Simulation summary

* gas-phase DEA reaction PO(OH) + e⁻ → P(OH) + O⁻: B2GP-PLYP-D3(BJ)//ωB97X-D3(BJ) (remark: not checked against measurements) thermochemical threshold energy at 0 K 5.63 eV
* tantalum disilicide [No. 180], Pt diffusion via vacancies, on Si's site, paired with a vacancy of Si: r2SCAN Bader charge of Pt (in the lowest state) -1.27 e, magnetic moment of Pt (in the lowest state) 0.0 μB, relaxation volume (in the lowest state) 1.7 Å³, shortest Pt-Si distance (in the lowest state) 2.53 Å, shortest Pt-Ta distance (in the lowest state) 2.61 Å
* 4H-SiC [P63mc], Cl on C's site next to a vacancy of Si, 4H polytype, charge +2, spin 3/2, on the hexagonal site of Si and the quasi-cubic site of C, about Cs symmetry, nucleus: C with 4 Si at 1.88 to 1.89 Å, 2.91 Å from the atom with the most spin, mean of 4 alike: r2SCAN on HSE06 geometries (remark: a state with opposed spins is lower; the ground state is unsure) net spin on the atom (in its Voronoi cell) 0.047 electrons
* PF3 overlayer on NiSi(010) (mixed Ni/Si termination, b < a < c), 1.16 nm² cell: rev-vdW-DF2 (remark: not checked against measurements; the surface itself rearranges) mean adsorption energy per adsorbate (negative if bound) (4.3 per nm²) -1.00 eV, mean adsorption energy per adsorbate (negative if bound) (5.2 per nm²) -0.94 eV
* vapor-phase conversion of WF6 to W(CH3CH(CH3)O)F5 by protonolysis with CH3CH(CH3)OH (byproduct HF): PBE0-D3(BJ)//ωB97X-D3(BJ) (remark: the same calculation in ωB97M-V missed its lab check on transition metals' reaction enthalpies) reaction enthalpy at 298 K -28.5 kJ/mol
* gaseous Ti(MeCp)H3: PBE0-D3(BJ) shortest Ti-C distance (centre to ligand) 2.317 Å, longest Ti-C distance (centre to ligand) 2.334 Å, Ti-H distance (centre to ligand) 1.713 Å, intrinsic atomic orbital charge on the central Ti 1.13 e, Bader charge on the central Ti 1.83 e
* the aqueous cleavage of the Si-N bond of Si(NH2)2(OH)-NHSiH3 (a cluster model of silicon nitride) by HF with HCl, 3 further explicit waters, etchant at 1 mol/L, its parts already together, associative path: ωB97M-V/SMD//B3LYP-D4 (remark: this method missed its lab check) electronic energy of the fourth transition state relative to the separated reactants (2 H transfers) -154.1 kJ/mol, electronic energy of the fourth intermediate relative to the separated reactants (adduct) -231.8 kJ/mol, electronic energy of the fifth transition state relative to the separated reactants (Si-N breaks) -195.2 kJ/mol, electronic energy of the product complex relative to the separated reactants -226.7 kJ/mol
* gas-phase reaction TeHF → TeH + F: a collision-limit estimate on PBE0-D3(BJ) (remark: not checked against measurements; spin-orbit coupling is treated only roughly) log10 of an upper bound on the high-pressure rate constant in s⁻¹ (200 °C) -20.0, log10 of an upper bound on the high-pressure rate constant in s⁻¹ (300 °C) -13.8, log10 of an upper bound on the high-pressure rate constant in s⁻¹ (400 °C) -9.4